Computed values

With r²SCAN on HSE06 geometries, we obtain for Os on Hf's site in monoclinic HfO2 (P21/c) (charge +1, spin 3/2, about C1 symmetry, nucleus: Hf with 7 O at 2.03 to 2.33 Å, 3.37 Å from the atom with the most spin) (remark: hardly checked against measurements for such a metal; the isotropic part lacks core polarization) a Hf-177 isotropic HFCC of 7.83 MHz and a ¹⁷⁷Hf anisotropic hyperfine parameter b (A∥ = a + 2b) of 0.51 MHz.
With transition-state theory with Eckart tunneling on ωB97M-V//ωB97X-D3(BJ), we obtain for the gas-phase abstraction Ti(CH3CH(CH3)O)4 + CH3 → Ti(CH3CH(CH2)O)(CH3CH(CH3)O)3 + CH4 (remark: not checked against measurements) a log₁₀ reaction probability per collision (100 °C, high-pressure limit) of -10.8, a log₁₀ reaction probability per collision (200 °C, high-pressure limit) of -9.7, a log₁₀ reaction probability per collision (300 °C, high-pressure limit) of -8.9 and a log₁₀ reaction probability per collision (400 °C, high-pressure limit) of -8.2.
With DFT (r2SCAN), we obtain for an O atom (bonded to 2 In and 2 Ga; 3.08 Å from the defect) at an O vacancy holding one H (charge +1; as H on metal; the missing O was bonded to 2 In and 2 Ga; nearest metals In at 2.1 Å, Ga at 2.2 Å, Ga at 2.4 Å, In at 2.5 Å and Zn at 2.9 Å) in a-InGaZnO (In:Ga:Zn = 2:3:1) (remark: not checked against measurements; a learned potential made the glass; without the cell's charged background, about 0.2 eV higher per unit of positive charge; with the core hole its sign may differ) an initial-state O 1s binding energy relative to the average for oxygen in the defect-free film of 0.13 eV and a change in the atom's initial-state O 1s binding energy on introducing the defect of 0.03 eV.
Calculations on an F atom (in a molecule with no bond to the surface; bonded to C; one of 8 alike) of intact adsorbed octafluorocyclobutane on bare amorphous InGaZnO4 (coverage 0.86 per nm²) with HSE06 ΔSCF on r²SCAN+rVV10 geometries (remark: not checked against measurements; one small patch, and a learned potential made the glass) yield a F 1s core-level shift (CLS) from the line of F bound to C in gas-phase C4F8 of -0.72 eV.
With DFT (r2SCAN), we obtain for an O atom (bonded to 2 Ga and 1 Zn; 3.63 Å from the defect) at an O vacancy holding one H (charge +1; as H on metal; the missing O was bonded to 3 Ga; nearest metals Ga at 1.7 Å, Ga at 2.1 Å, Ga at 3.0 Å, Ga at 3.0 Å and Zn at 3.1 Å) in amorphous Ga-Zn mixed oxide with a molar Ga-to-Zn ratio of 2:1 (remark: not checked against measurements; a learned potential made the glass; without the cell's charged background, about 0.2 eV higher per unit of positive charge; with the core hole its sign may differ) an initial-state O 1s binding energy relative to the average for oxygen in the defect-free film of 0.02 eV and a change in the atom's initial-state O 1s binding energy on introducing the defect of 0.00 eV.
Calculations on N2H4* + Cl* → NH2NH* + HCl* on Ir(111) predosed to 7.8 Cl per nm² (supercell area of 1.03 nm²) with rev-vdW-DF2 (remark: the barrier may be too high, as the path starts above the reactants' lowest state; the layer rearranges into a higher form than its reference, and a lower one may exist; the search may have missed a lower arrangement of the layer) yield a r(N···H) of the scissile bond in the transition structure of 1.38 Å, a d(H–Cl) at the transition state for the incipient bond of 1.49 Å, an imaginary frequency of the transition state (magnitude, rigid slab) of 536 cm^-1, a Bader charge on the adsorbate in the transition state (net) of -0.12 e and a zero-point energy contribution to the forward activation barrier of -0.19 eV.
Calculations on the gallium recoil atom in gallium(III) phosphide (F-43m, no. 216) (PKA bonded to 4 P, 144-atom supercell, 0 K, recoil along [1 1 0.17], 28° from the direction to a bonded neighbor, impact parameter 0.5 Å relative to the Ga atom 3.8 Å ahead) with r²SCAN molecular dynamics yield a max. KE of any other atom (E_PKA = 6.91 eV) of 2.2 eV, a max. KE of any other atom (E_PKA = 8.29 eV) of 2.7 eV, a max. KE of any other atom (E_PKA = 9.95 eV) of 3.2 eV, a max. KE of any other atom (E_PKA = 11.9 eV) of 3.8 eV, a max. KE of any other atom (E_PKA = 14.3 eV) of 4.6 eV and a max. KE of any other atom (E_PKA = 17.2 eV) of 5.5 eV.
Calculations on a B–P defect pair (BGa–PN) in gallium(III) nitride (charge 0, Cs symmetry, local vibrational mode: the 2nd highest of 7) with RPBE at r²SCAN's lattice (remark: may lie within the host's longitudinal optical band) yield a harmonic frequency ω of 761 cm^-1.
Calculations on an O atom (bonded to 3 Ga; 3.53 Å from the defect) at an O vacancy (charge 0; the missing O was bonded to 2 Ga and 1 Zn; nearest metals Zn at 1.6 Å, Ga at 1.7 Å, Ga at 1.7 Å, Ga at 3.2 Å and Ga at 3.7 Å) in amorphous Ga-Zn mixed oxide with a molar Ga-to-Zn ratio of 5:1 with DFT (r2SCAN) (remark: not checked against measurements; a learned potential made the glass; with the core hole its sign may differ) yield an initial-state O 1s binding energy relative to the average for oxygen in the defect-free film of -0.21 eV and a change in the atom's initial-state O 1s binding energy on introducing the defect of 0.13 eV.
Calculations on H on the P site (HP) in InAl3P4 (P-43m, no. 215) (ordered alloy, under the most favorable growth conditions for the defect, Δμ_H = -0.71 eV and Δμ_P = -0.76 eV relative to the elemental phases) with r²SCAN with HSE06 band edges (remark: the defect may not keep this charge in a larger cell; an unsure finite-size correction; not checked against measurements) yield a formation energy in the -3 charge state with the Fermi level at the valence band maximum of 10.93 eV.
Calculations on tantalum mononitride (P-62m, no. 189) (ε-phase, shear system (11-20)[0001], fully relaxed except for the applied shear stress) with RPBE (remark: the same calculation in r2SCAN missed its lab check) yield an ideal shear strength (first maximum of the true stress) of 22.8 GPa.
Calculations on In_Hf defect near the interface between amorphous HfO2 and the amorphous InGa3Zn2O8 beneath it (1.8 Å from interface 1 in a-HfO2, coordinated by 6 O) with hybrid DFT (HSE06) (remark: one site in one model; a metastable level; involves a charge at which the stack's own anions bond to each other; this method missed its lab check; includes rebonding) yield a total mass-weighted displacement, +1/0 of 19.5 amu^½ Å.
With harmonic transition-state theory on rev-vdW-DF2, we obtain for the reaction of adsorbed MoO2Br2 with adsorbed SiI3 to adsorbed MoO2Br and adsorbed SiBrI3 on Mo/Si-terminated tetragonal MoSi2(110) (remark: this method missed its lab check on barriers; a much lower path may exist) a log10 of the site-normalized forward rate constant in s⁻¹ at unit coverages, 200 °C of -0.7, a log10 of the site-normalized forward rate constant in s⁻¹ at unit coverages, 300 °C of 1.7, a log10 of the site-normalized forward rate constant in s⁻¹ at unit coverages, 400 °C of 3.4 and a 300 °C reverse rate constant per site at unit coverages, log10(k/s⁻¹) of 7.3.
Calculations on Si-H bond oxidation of an edge Si(OH)-H on an H-terminated ten-silicon cage cluster representing Si(100), by aqueous H2O2 with NH3 (+3 explicit H2O, [preassociated etchant] = 1 M, stepwise oxidation) with LC-ωPBE-D3(BJ)/SMD//B3LYP-D4 (remark: this method missed its lab check; the change with temperature is unreliable) yield a per-bond log10 TST rate (rate in s⁻¹) for 1 M preassociated etchant at T = 80 °C of -4.5.
Calculations on polar orthorhombic (Pca21) HfO2 with Al on 3.12% of the cation sites, Sc on 3.12% of the cation sites and compensating vacancies on 1.56% of the O sites (stress-free, one quasi-random Hf30AlScO63 cell, single domain, axis 1 the long one and 3 along the polarization as counted from fluorite) with hybrid DFT (HSE06) (remark: not checked against measurements) yield a piezoelectric tensor component d33 of -2.4 pm/V, a piezoelectric tensor component d31 of -3.6 pm/V, a piezoelectric tensor component d32 of -1.3 pm/V, a piezoelectric tensor component d15 of -2.8 pm/V, a piezoelectric tensor component d24 of 5.5 pm/V and a thin-film piezoelectric coefficient d33,f along c, substrate-clamped of -3.75 pm/V.
With DFT-PBEsol, we obtain for the band of the rock of CH3 bonded to N (the highest in wavenumber of 3 such; 3 modes per cell) at the reacting site after the step N-H* + Hf(NMe2)4 → N-Hf(NMe2)3* + HNMe2 on β-Si3N4(10-10) with surface densities of 4.5 nm⁻² for NH2 and 4.5 nm⁻² for NH (1.3 nm² surface cell) (remark: not checked against measurements; the product may have lower forms; rough, from few k-points) a sum of the two in-plane components of the infrared intensity per cell of 180 km/mol.